formula  symmetry  system  functional  remark  result
YHfAl  P4/nmm, tetragonal  -  DFT (PBEsol)  -  lowest zone-center optical phonon frequency (negative if imaginary) 69.08 cm-1; phonon-limited in-plane resistivity ρab at room temperature 76.03 uOhm cm; ρc (phonon-limited, 300 K) 88.30 uOhm cm; electron-phonon mass enhancement parameter λ 0.479; electron mean free path at room temperature 2.661 nm
CdAl₂Te₄  P4̄2m, tetragonal  -  DFT (PBEsol)  -  K0 33 GPa
ordered Sn₀.₅Ge₀.₅O₂  Pmmm, orthorhombic  ε_[100] = +1.5%, uniaxial  MACE-MPA-0 (machine-learned potential)  -  E(ε) − E(0) 2.194 meV/atom; uniaxial stress (tension positive) 4.154 GPa
ErSi2  I41/amd  -  hybrid DFT (HSE06)  doubtful: it relaxed to a cell whose proportions differ from the given one's by over 8%  density of states within about 0.2 eV of the Fermi energy 0.808 states/eV per atom; degree of spin polarisation around EF -70.16 %; highest spin moment of any atom 2.298 μ_B